We ran r2SCAN + spin-orbit coupling on p-type carriers in Ag₄SiO₄ [P4₂/n] (remark: The undoped crystal's own electrons and holes change the coefficient by 10 μV/K or more up to 10¹⁸ per cm³ at 900 K, and the second set's often at heavier doping and lower temperature too. Those values hang on the gap, and on giving electrons and holes the same relaxation time. r2SCAN usually makes a gap too narrow. HSE06 gives these bands a gap of 1.84 eV) and found that its largest ratio of power factor to scattering time at 300 K is 8.7 ×10¹⁰ W/(m K² s), its largest ratio of power factor to scattering time at 600 K is 20 ×10¹⁰ W/(m K² s) and its largest ratio of power factor to scattering time at 900 K is 26 ×10¹⁰ W/(m K² s).
When EuCO₃ [Pnma] (at 300 kelvin) is calculated with r2SCAN, the lattice thermal conductivity along the a axis is 2.5 W/(m·K), the lattice thermal conductivity along the b axis is 2.9 W/(m·K) and the lattice part of the thermal conductivity along c is 2.7 W/(m·K).
When ScSiSe₃ [R3̄] is calculated with r2SCAN+rVV10, the dν/dP of the highest-wavenumber mode is 2.5 cm-1/GPa, the Grüneisen constant of the highest-frequency vibration is 0.11, the smallest Gruneisen parameter of phonon modes at 50 cm-1 and above is 0.1 and the K0 is 27 GPa.
When copper niobium oxide (CuNb₂O₆) [P1̄] is calculated with r2SCAN, the E_above_hull is 31 meV per atom, the cohesion energy is 6.14 eV/atom and the D_calc is 5.13 g cm⁻³. In the lab, CuNb2O6 (phase not stated) shows a density of 5.6 g/cm³.